Simulation summary

TcLiNa3O5 (P-1)
functional: DFT (r2SCAN)
distance to the next valence band of its spin: 0.04 eV

Na4Y3TiS8 (R-3m)
functional: DFT (r2SCAN)
distance to the next valence band of its spin: 1.41 eV

MoCuRbBr6 (C2)
functional: r2SCAN+U+rVV10
distance to the next valence band of its spin: 0.12 eV

Zr2In2MnS6 (C2/m)
functional: DFT (r2SCAN)
distance to the next valence band of its spin: 0.49 eV